DFT results

With HSE06, we obtain for cubic Ti-Pd compound TiPd7 (space group #225) (+3% biaxial strain parallel to (001)) an electronic density of states near the Fermi level (within about 0.2 eV) of 0.597 states/eV per atom, an elastic strain energy of 14.61 meV/atom and a half-trace of the in-plane stress tensor (compression negative) of 4.808 GPa.

With r2SCAN, we obtain for VSe (space group P63/mmc) (remark: not the ground state) an electronic density of states near the Fermi level (within about 0.2 eV) of 0.089 states/eV per atom, a spin polarization near E_F of 36.02 % and a largest atomic spin magnetic moment of 2.716 Bohr magnetons.